{"formula": "NaK2Cl3", "sg": "P-3m1", "case": "+1.2% equibiaxial strain in (0001)", "xc": "SevenNet-l3i5 (machine-learned potential)", "E_strain [meV atom⁻¹]": 0.749, "average in-plane normal stress (+ tensile, − compressive) [GPa]": 0.340}
{"formula": "AgLaOS", "sg": "P3m1", "case": "shear strain of +2.25% between the [1-100] and [0001] directions", "xc": "PW91", "E_strain [meV atom⁻¹]": 0.322, "shearing stress (τ) [GPa]": 0.206}
{"formula": "ordered Hf0.5Ti0.5O2", "sg": "C2/m", "case": "shear strain of +2.25% between the [010] and [001] directions", "xc": "PBE", "E_strain [meV atom⁻¹]": 0.931, "shearing stress (τ) [GPa]": 1.006}
{"formula": "Al7Co3Ti6", "sg": "Pmm2", "case": "shear strain of +3.6% between the [100] and [010] directions", "xc": "PET-OMat-S (machine-learned potential)", "E_strain [meV atom⁻¹]": 6.059, "shearing stress (τ) [GPa]": 3.662}
{"formula": "Bi2SbTe3", "sg": "P3m1", "case": "+2% equibiaxial strain in (0001)", "xc": "PET-OMAD-S+D3(BJ) (machine-learned potential)", "E_strain [meV atom⁻¹]": 2.542, "average in-plane normal stress (+ tensile, − compressive) [GPa]": 0.680}
{"formula": "In3AlNSb3", "sg": "R3m", "case": "+2.4% equibiaxial strain in (0001)", "xc": "PET-MAD-S 1.6 (machine-learned potential)", "E_strain [meV atom⁻¹]": 9.994, "average in-plane normal stress (+ tensile, − compressive) [GPa]": 2.375}
{"formula": "InSc2YN4", "sg": "P2/m", "case": "+0.75% equibiaxial strain in (001)", "xc": "MACE-MPA-0 (machine-learned potential)", "E_strain [meV atom⁻¹]": 1.803, "average in-plane normal stress (+ tensile, − compressive) [GPa]": 2.987}
{"formula": "TaFeBa2O6", "sg": "P4/mmm", "case": "uniaxial strain ε = -2.4% along [100]", "xc": "MACE-MPA-0 (machine-learned potential)", "remark": "not the ground state", "E_strain [meV atom⁻¹]": 5.862, "applied uniaxial stress (σ > 0 for tension) [GPa]": -5.801}
{"formula": "TiZrBa2O6", "sg": "P4/mmm", "case": "+2% equibiaxial strain in (110)", "xc": "PBE", "E_strain [meV atom⁻¹]": 10.29, "average in-plane normal stress (+ tensile, − compressive) [GPa]": 5.840}
{"formula": "WC-type MoP", "case": "+1% equibiaxial strain in (10-10)", "xc": "SevenNet-l3i5 (machine-learned potential)", "E_strain [meV atom⁻¹]": 2.994, "average in-plane normal stress (+ tensile, − compressive) [GPa]": 3.258}
{"formula": "SnWO5", "sg": "Cc", "case": "-1% uniaxial strain along [010]", "xc": "PBEsol", "E_strain [meV atom⁻¹]": 0.572, "applied uniaxial stress (σ > 0 for tension) [GPa]": -1.271}
{"formula": "Cu3Ni2", "sg": "C2/m", "case": "-3% uniaxial deformation along [100], cell otherwise fixed", "xc": "EAM (force field)", "E_strain [meV atom⁻¹]": 10.22, "applied uniaxial stress (σ > 0 for tension) [GPa]": -9.867}
{"formula": "orthorhombic tridymite (SiO2)", "sg": "C222_1", "case": "uniaxial strain ε = -0.75% along [100]", "xc": "PET-MAD-S 1.6 (machine-learned potential)", "E_strain [meV atom⁻¹]": 0.262, "applied uniaxial stress (σ > 0 for tension) [GPa]": -0.744}
{"formula": "MoZrS4", "case": "2D sheet, under an in-plane biaxial strain of +2.4%", "xc": "PET-OMat-S (machine-learned potential)", "E_strain [meV atom⁻¹]": 14.49, "mean in-plane stress (σxx + σyy)/2 (negative in compression) [N/m]": 2.716}
{"formula": "monoclinic SnK2Cl6", "case": "+2.4% biaxial strain in (010), no Poisson relaxation", "xc": "PBEsol", "E_strain [meV atom⁻¹]": 1.685, "average in-plane normal stress (+ tensile, − compressive) [GPa]": 0.489}
{"formula": "Ag3Au", "sg": "Pmmn", "case": "+2.4% uniaxial deformation along [010], cell otherwise fixed", "xc": "PBEsol", "remark": "doubtful", "E_strain [meV atom⁻¹]": 5.380}